Calculated properties

- hexagonal BN, Mg–N complex (Mg_B–N_B), at the measured lattice, charge -1, atom: N with 3 N at 1.39 to 1.52 Å, part of the defect: DFT (r2SCAN) ground-state q_Bader(N) -0.01 e, Bader charge difference Δq of N (defective minus pristine crystal) 2.21 e
- 3C-SiC [F-43m], Si-site Pt, 3C polytype, charge -1, spin 3/2, about Td symmetry, nucleus: C with 4 Si at 1.87 to 1.90 Å, 4.77 Å from the atom with the most spin, mean of 12 alike: hybrid DFT (HSE06) ¹³C isotropic hyperfine parameter a_iso 7.19 MHz, axial component b of the carbon-13 hyperfine tensor (A∥ = a + 2b) 0.87 MHz, Voronoi atomic spin population ρ 0.024 electrons, integrated s spin density inside the atomic PAW sphere 0.003 electrons, l = 1 component of the spin population in the atom's PAW sphere 0.013 electrons
- zinc blende InSb [F-43m], In-site Bi: r2SCAN+rVV10 (remark: a lower state may be missing) no. of unpaired electrons for defect charge +1 1, on-site magnetic moment of Bi in the +1 charge state, integrated over the PAW sphere -0.01 Bohr magnetons
- hydroxylated α-Al2O3(0001) with 5.1 terminal and 5.1 bridging OH per nm², reaction O-H* + GaMe3 → O-GaMe2* + CH4 (first ligand exchange), 1.37 nm² supercell: r2SCAN+rVV10 (remark: not checked against measurements; includes a rearrangement after desorption) gaseous product desorption energy -0.10 eV
- (111) CaF2, ligand transfer F* + BCl3 → Cl* + BFCl2, which hands Cl to a top Ca atom (originally bonded to 7 F), 1.52 nm² surface cell: HSE06-D3(BJ)//r2SCAN+rVV10 (remark: not checked against measurements) E(most strongly bound state found) − E(separated reactants) -2.24 eV, ΔE_rxn from the most strongly bound state found to the separated products 1.37 eV
- La2O3 with an amorphous structure, reaction La-O + NH3 → La-NH2 + H-O of one molecule with one La-O bond, site: one bond selected for low TS energy, length: 2.55 Å, attacked La neighbours: 6 O, leaving O neighbours: 4 La, angles to the bond at O: 89°, 94°, 122°: r2SCAN+rVV10 (remark: not checked against measurements; a learned potential made the glass; other bonds change too; the search is unsure in glasses with a metal) insertion energy of the intact molecule from the gas phase to a site beside the bond in the empty glass -0.15 eV
- cleavage of SiH3N(CH3)2* into SiH2N(CH3)2* + H* on a CoSi2(111) slab terminated by Si and pre-covered by 0.7 iPr-dad per nm², 1.49 nm² cell, iPr-dad: 1,4-diisopropyl-1,4-diazabutadiene: optB88-vdW//rev-vdW-DF2 (remark: the same calculation in rev-vdW-DF2 missed its lab check on clean surfaces' barriers; it may split as it lands; the saddle is mainly another motion than the bond's breaking) activation energy from the adsorbed reactant 0.54 eV
- amorphous oxide of In and Zn in the atomic ratio 2:1, Zn atom (with a share of the trapped electrons; neighbours O at 1.96, 1.99 and 2.08 Å; nearest metal In at 2.82 Å; 4.08 Å from the defect) at interstitial H (charge -1; as a hydroxyl; nearest metals Zn at 2.5 Å, In at 2.5 Å, Zn at 2.5 Å, In at 2.9 Å and Zn at 3.1 Å): HSE06 on r2SCAN geometries (remark: such values missed their lab check; a learned potential made the glass; it may ionize in a larger cell; metals trap two of the electrons, and in HSE06 such forms are almost never as stable as charge +1) ⁶⁷Zn C_Q -20.8 MHz, electric field gradient asymmetry parameter 0.32
- the aqueous cleavage of the Si-Ge bond of SiH2(GeH3)-GeH3 (a cluster model of SiGe) by HF2⁻, no further explicit waters, etchant at 1 mol/L, associative path: DLPNO-CCSD(T)/CBS//B3LYP-D4 plus ωB97M-V/SMD solvation (remark: this method missed its lab check; with so few waters the barrier may be far off; ωB97M-V's barriers for Ge and SiGe are far above those from measured etch rates) largest free energy barrier at 25 °C measured from the reactants or any preceding minimum 62.7 kJ/mol, log10(k_Eyring/s⁻¹) per bond at 25 °C with 1 mol/L etchant 1.8
- amorphous InGaZnO4 with 6.9 × 10¹⁴ OH groups/cm², reaction O-H* + InCl3 → O-InCl2* + HCl (first ligand exchange), 1.16 nm² supercell: transition-state theory on r2SCAN+rVV10 (remark: this method missed its lab check on barriers; a lower path may exist; a more strongly bound state lies off this path; one patch of a glass that a learned potential made; the gas binds more strongly elsewhere, from where a barrier would be higher; the products lie above the transition state) base-10 log of the elementary-step rate constant, in s⁻¹, from the adsorbed initial state at 100 °C -4.6, base-10 log of the elementary-step rate constant, in s⁻¹, from the adsorbed initial state at 200 °C -0.7, base-10 log of the elementary-step rate constant, in s⁻¹, from the adsorbed initial state at 300 °C 1.9, base-10 log of the elementary-step rate constant, in s⁻¹, from the adsorbed initial state at 400 °C 3.7
- ordered Mg0.75Cd0.25Te [P-43m], Mg-site Re, chemically ordered alloy: hybrid DFT (HSE06) zero-phonon line for electron capture in charge state +1 1.73 eV, relaxation energy for electron capture in charge state +1 0.43 eV, average phonon energy for electron capture in charge state +1 18 meV, lower bound on the electron–phonon coupling strength (Huang–Rhys S) for electron capture at defect charge +1 23.4, classical barrier for nonradiative electron capture in the +1 charge state 1.00 eV, emission maximum assuming radiative electron capture by a center of charge +1 1.30 eV
- In-Ga-Zn oxide (amorphous, 2:1:3 metal atomic ratio), O atom (bonded to 2 In and 2 Zn at 2.04 to 2.16 Å), defect-free, melt-quenched sample 5: LAK on r2SCAN geometries (remark: such values missed their lab check; a learned potential made the glass) ¹⁷O quadrupolar coupling constant C_Q 3.27 MHz